single hafnium atom on the (100) face of silver by PBEsol (remark: the same calculation in r2SCAN+rVV10 missed its lab check on barriers) -> lowest-barrier direction's hop activation energy 0.775 eV, activation energy for adatom exchange with a surface atom 0.363 eV
single S atom adsorbed on monolayer 1T-ZrS2 by r2SCAN+rVV10 (remark: this method missed its lab check on barriers) -> lowest-barrier direction's hop activation energy 0.611 eV
single germanium atom on the (0001) face of hafnium by PBEsol (remark: the same calculation in r2SCAN+rVV10 missed its lab check on barriers) -> lowest-barrier direction's hop activation energy 0.211 eV
single Pd atom adsorbed on a two-monolayer pseudomorphic Pd film on Mo(110) by r2SCAN+rVV10 (remark: not checked against measurements; the adatom is partly embedded, or the surface buckles under it; probably depends on the cell's size; the added element's arrangement is assumed) -> lowest-barrier direction's hop activation energy 0.461 eV, activation energy for adatom exchange with a surface atom 0.988 eV
one Ag adatom on the clean monoclinic HfO2(-111) surface by PBEsol (remark: the same calculation in r2SCAN+rVV10 missed its lab check on barriers) -> lowest-barrier direction's hop activation energy 0.298 eV, hopping diffusion barrier along the second easiest direction 0.298 eV
a single Zr adatom on Rh(111) by PBEsol (remark: the same calculation in r2SCAN+rVV10 missed its lab check on barriers) -> lowest-barrier direction's hop activation energy 0.302 eV
single copper adatom on Al(111) whose surface layer is a quarter Zr by RPBE (remark: not checked against measurements; the adatom is metastable, as it's lower once it enters or rearranges the surface; the added element's arrangement is assumed) -> lowest-barrier direction's hop activation energy 0.090 eV
single osmium atom on the (100) face of iridium by PBEsol (remark: the same calculation in r2SCAN+rVV10 missed its lab check on barriers) -> lowest-barrier direction's hop activation energy 1.437 eV, activation energy for adatom exchange with a surface atom 0.675 eV
single N adatom on monolayer WS2 by rev-vdW-DF2 (remark: the same calculation in r2SCAN+rVV10 missed its lab check on barriers; the adatom is metastable, as it's lower once it enters or rearranges the surface; it may sink or react before it hops; the saddle lies beneath the surface) -> lowest-barrier direction's hop activation energy 1.468 eV
a single Co adatom on two layers of pseudomorphic Ti on Ta(110) by r2SCAN+rVV10 (remark: not checked against measurements; functionals disagree on its spin; the added element's arrangement is assumed) -> lowest-barrier direction's hop activation energy 0.303 eV, activation energy for adatom exchange with a surface atom 0.782 eV
single tungsten adatom on Cu(111) whose surface layer is a quarter Pd by PBEsol (remark: not checked against measurements; the added element's arrangement is assumed) -> lowest-barrier direction's hop activation energy 0.176 eV
a single Ag adatom on bare wurtzite ZnO(10-10) by HSE06//r2SCAN+rVV10 (remark: the same calculation in r2SCAN+rVV10 missed its lab check on barriers) -> lowest-barrier direction's hop activation energy 0.128 eV, hopping diffusion barrier along the second easiest direction 0.399 eV
one adsorbed S atom on the bare (10-10) surface of GaN by r2SCAN+rVV10 (remark: this method missed its lab check on barriers; the search for paths was incomplete; assumes that the spin changes freely along the path) -> lowest-barrier direction's hop activation energy 1.368 eV
one adsorbed Sn atom on the bare (110) surface of InAs by PBEsol (remark: the same calculation in r2SCAN+rVV10 missed its lab check on barriers; the adatom is metastable, as it's lower once it enters or rearranges the surface) -> lowest-barrier direction's hop activation energy 0.515 eV, hopping diffusion barrier along the second easiest direction 0.909 eV
single manganese atom on the (100) face of gold by PBEsol (remark: the same calculation in r2SCAN+rVV10 missed its lab check on barriers) -> lowest-barrier direction's hop activation energy 0.884 eV, activation energy for adatom exchange with a surface atom 0.269 eV
a single W adatom on two layers of pseudomorphic Pt on Ru(0001) by RPBE (remark: not checked against measurements; the adatom is metastable, as it's lower once it enters or rearranges the surface; the added element's arrangement is assumed) -> lowest-barrier direction's hop activation energy 0.138 eV